clean NiSi(010) surface (indexed in Pnma with b as the shortest axis), surface Si atom (bonded to 6 Ni, and to Si of the adsorbate; 1.4 Å below the adsorbate-free surface's top heavy atom) beside reacted SiH2 (split into SiH (on Ni and Si) and H (on Ni)), 0.89 nm⁻² coverage by r2SCAN+rVV10 (remark: the thin slab distorts; the surface is metastable, as it has a lower form; other products may be lower) -> length of the shortest silicon–nickel bond 2.25 Å, longest Si-Ni bond distance 2.43 Å, Si–Si(adsorbate) bond length 2.48 Å